{"formula": "HfSeTe", "sg": "#156", "xc": "DFT (LDA)", "near-Fermi-level density of states (DOS, window half-width ≈ 0.2 eV) [states/eV per atom]": 0.237, "⟨vF⟩ [10⁵ m/s]": 4.262}